| formula | system | functional | remark | result |
|---|---|---|---|---|
| reactant complex of the gas-phase abstraction Ru(CH3)Cp(CO)2 + CH3 → Ru(CH2)Cp(CO)2 + CH4 | doublet state | r²SCAN-D4//ωB97X-D3(BJ) | not checked against measurements | H − H(separated reactants) at 298 K -1.4 kJ/mol |
| amorphous SiO2 with 4.1 F per nm² | etch step (*O)SiF3 + CH3F(g) → *OCH3 + SiF4(g) (CH3F breaking the last Si-O back bond; once the site has reacted with 2 HF), at the Si that starts bonded to F at 1.56, F at 1.57, F at 1.57 and O at 1.60 Å, whose 1.60 Å bond breaks, 1.45 nm² cell | transition-state theory on HSE06-D3(BJ)//r²SCAN+rVV10 | r2SCAN+rVV10 missed its lab check on barriers; one patch of a glass that a learned potential made; one site of one small amorphous model; the surface is metastable, as it has a lower form | decadic logarithm of the barrier-crossing frequency per vacant site in s⁻¹ from the gas at 1 Torr and 25 °C -45.3; decadic logarithm of the barrier-crossing frequency per vacant site in s⁻¹ from the gas at 1 Torr and 250 °C -25.5; decadic logarithm of the barrier-crossing frequency per vacant site in s⁻¹ from the gas at 1 Torr and 600 °C -14.7; log10 of the rate constant in s⁻¹ for reaction from the adsorbed state at 25 °C -40.5; log10 of the rate constant in s⁻¹ for reaction from the adsorbed state at 250 °C -18.8; log10 of the rate constant in s⁻¹ for reaction from the adsorbed state at 600 °C -7.2 |
| hydroxylated α-Al2O3(0001), with 15.3 bridging OH per nm² | V atom (in Cl2OV; bonded to O and 2 Cl, and to 3 O of the surface) of the adsorbed product of the step O-H* + VOCl3 → O-VOCl2* + HCl, coverage 0.73 per nm² | r²SCAN ΔSCF on r²SCAN+rVV10 geometries | not checked against measurements; the product may have lower forms; less sure, as electrons probably drifted into a level that the hole pulls down; less sure for a transition metal in a compound | ΔBE(V 2p3/2) vs. V bonded to O and 3 Cl in VOCl3(g) -3.31 eV; screening contribution to the V 2p3/2 CLS with respect to V bonded to O and 3 Cl in VOCl3(g) -1.57 eV |
| monoclinic hafnium oxide | Zr-Ta pair (Zr(Hf)–Ta(Hf)), charge -1, spin 1, about C1 symmetry, nucleus: Hf with 7 O at 2.06 to 2.25 Å, 3.39 Å from the atom with the most spin | DD-PBE0 on HSE06 geometries | - | local spin population from Voronoi analysis 0.013 electrons |